An In atom (neighbours O at 2.04, 2.11, 2.16, 2.16, 2.25 and 2.36 Å; nearest metal In at 3.29 Å; 2.29 Å from the defect) at interstitial H (charge +1; as a hydroxyl; nearest metals In at 2.3 Å, In at 2.5 Å, In at 2.8 Å, In at 2.8 Å and In at 2.8 Å) in amorphous In-Ga oxide (In:Ga = 2:1) was studied in LAK ΔSCF on r²SCAN geometries (remark: not checked against measurements; a learned potential made the glass; without the cell's charged background, about 0.2 eV higher per unit of positive charge), where its In 3d XPS binding energy shift vs. the mean over In atoms in the defect-free film equals -0.19 eV.

Within rev-vdW-DF2 + harmonic transition-state theory, Cl in-diffusion at Si/Ti-terminated Ti5Si3(0001) (2.1 Cl atoms/nm², from the lowest-energy site within 2.15 Å below the surface to the lowest-energy site at a depth of 2.15–4.3 Å) (remark: not checked against measurements; run without spin, though it may be magnetic) is found to have a decimal logarithm of the rate constant k in reciprocal seconds at 200 °C of -19.1, a decimal logarithm of the rate constant k in reciprocal seconds at 300 °C of -13.6 and a decimal logarithm of the rate constant k in reciprocal seconds at 400 °C of -9.7.

TiO/TiN(100) with mixed N/Ti termination was studied in rev-vdW-DF2 (remark: this method missed its lab check), where its E_form (ref. Ti(s), H2O(g), H2(g)) equals -0.69 eV.

The band of the O-H stretch of weakly hydrogen-bonded OH bonded to Si (6 modes per cell) at the reacting site after the step O-H* + MoO2Cl2 → O-MoO2Cl* + HCl on fully OH-covered Si-face 4H-SiC(0001) surface (one OH on each surface Si) (computational cell 1.0 nm² in area) was studied in r²SCAN+rVV10 (remark: an idealized termination; the product may have lower forms), where its harmonic band position averaged over modes with intensities as weights equals 3701 cm-1 and its harmonic vibrational frequency upon H-to-D isotopic substitution equals 2694 cm-1.

Within PBEsol (partly with r²SCAN force constants) + T-matrix, Gd_Zn in indium gallium zinc oxide in R3m, No. 160 (ordered cell, defect charge +1) (remark: not checked against measurements; the defect's scattering is probably a little low; a charged defect's resonance can depend on the cell's size; the real, disordered material conducts heat much less well) is found to have a lowest phonon scattering resonance frequency (sharp or broad) from phase-shift analysis of 2.1 THz.

Within r²SCAN+rVV10//rev-vdW-DF2, the reaction Co(acac)3* → Co(CH3C(O)CHC(CH2)O)(acac)2* + H* on Co/Si-terminated CoSi(100) precovered with 2.6 CH3 per nm² (1.56 nm² cell, acac: acetylacetonate) (remark: the same calculation in rev-vdW-DF2 missed its lab check on clean surfaces' barriers; any barrier to entering the layer is left out; the slab's lower magnetic state isn't used) is found to have a transition-state level on the energy profile, with the gas-phase reactant as zero of -1.60 eV.

An O atom (neighbours Ga at 1.79 Å (which has 4 O), Zn at 1.89 Å (4 O), Zn at 1.98 Å (4 O)) in amorphous Ga-Zn-O with Ga:Zn = 2:1 (defect-free quenched configuration #7, spectral broadening 1 eV, measured ZnO peak used as the energy calibration standard) was studied in r²SCAN with half a core hole (remark: such values missed their lab check; a learned potential made the glass), where its O K-edge absorption onset at a cross section of 0.25 Mb equals 532.37 eV, its centroid energy of the O K-edge absorption spectrum between 528 and 548 eV equals 539.10 eV, its energy of the 1st of 2 peaks in the oxygen K-edge X-ray absorption spectrum equals 536.4 eV and its O K-edge photoabsorption peak location (no. 2 of 2) equals 546.1 eV.

the reaction WOCl4* + H* → WOCl3* + HCl* on Si-terminated tetragonal WSi2(112) precovered with 7.2 H per nm² (slab area 1.24 × 10⁻¹⁴ cm² per cell) was studied in rev-vdW-DF2 (remark: this method missed its lab check on clean surfaces' barriers; the barrier may be too high, as the path starts above the reactants' lowest state; the layer rearranges into a higher form than its reference, and a lower one may exist; the clean surface's value is doubtful; the barrier may be too low, as DFT didn't follow the whole path; the clean surface was searched harder than the layer; DFT didn't follow the whole path; further bonds break past the saddle), where its coverage-induced shift of the transition-state energy from its clean-surface value, both relative to the gas phase equals 0.95 eV.

crystalline GaAlAs2 (P-4m2) with 3.4×10²⁰ cm⁻³ of Cd impurities at 3.12% Ga-site occupancy (ordered-alloy model without spin-orbit coupling, periodic arrangement of neutral dopant atoms, undoped bulk r2SCAN cell dimensions) was studied in r2SCAN meta-GGA (remark: not checked against measurements), where its hole Fermi energy measured down from the top of the valence band equals 0.114 eV and its ε_c − ε_F equals 1.522 eV.

A nearest-neighbor Ga_Si–Pt_Si pair in diamond cubic silicon in Fd-3m, No. 227 (lowest formation energy configuration for each q) was studied in HSE06 hybrid DFT, where its thermodynamic transition level ε(+1/0) relative to the valence band maximum at a hydrostatic volumetric strain of -1.5% equals 0.453 eV, its thermodynamic transition level ε(+1/0) relative to the valence band maximum at a hydrostatic volumetric strain of +1.5% equals 0.449 eV, its ε(+1/0) − E_VBM at -2% (001) biaxial strain, lowest-energy orientation equals 0.265 eV, its ε(+1/0) − E_VBM at +2% (001) biaxial strain, lowest-energy orientation equals 0.209 eV, its thermodynamic transition level (+1/0) relative to the valence band maximum, uniaxial stress along [110] giving -1% strain, energetically preferred orientation equals 0.351 eV and its thermodynamic transition level (+1/0) relative to the valence band maximum, uniaxial stress along [110] giving +1% strain, energetically preferred orientation equals 0.349 eV.

Interstitial Pd in Ta2C in P-3m1 was studied in optB86b-vdW on r²SCAN geometries (remark: not checked against measurements), where its Pd defect formation energy (reference: elemental bulk Pd) equals 5.44 eV.

Within r²SCAN ΔSCF on r²SCAN+rVV10 geometries, a surface Ga atom (bonded to 4 O, and to 2 O of the adsorbate; 1.9 Å below the adsorbate-free surface's top heavy atom) beside the adsorbed product of the step OH* + AcOH → OAc* + H2O on hydroxylated (010) face of beta-Ga2O3 bearing 5.8 terminal and 5.8 bridging OH groups per square nanometer (surface coverage 0.73 nm⁻²) (remark: its lab check passed, but had no case like this; its calibration, in a metal, may not carry over; the product may have lower forms) is found to have a Ga 2p3/2 binding energy (referenced to the vacuum level of the adsorbate-free surface, calibrated to one measured line) of 1122.55 eV.